(11-20) CSi7 surface [P3m1, trigonal], thickness t = 5.4 Å; WC; specific surface energy 1.00 J/m²